Calculations on a thin (110)-oriented layer of silicon disulfide (about 10 Å thick, with O for the outermost S) with HSE06@PBE yield a CBM depth below vacuum of 4.00 eV.
With PBE, we obtain for the (110) surface of chalcopyrite CuInSe2 (I-42d) (8.2 Å film) (remark: doubtful: it includes the strain energy of another functional's geometry) a surface energy σ of 0.31 J m-2.